DFT results

reaction Ru(tmm)* + O* → Ru(CH2C(CH)CH2)* + OH* on Ru(10-15), tmm: trimethylenemethane / RPBE//rev-vdW-DF2 (remark: this method puts whole depositions too far uphill) / reaction energy for separately adsorbed reactants and products: 0.43 eV
the reaction HCOOH* + F* → HCOO* + HF* on Mo(110) / RPBE//rev-vdW-DF2 (remark: not checked against measurements) / reaction energy for separately adsorbed reactants and products: 0.40 eV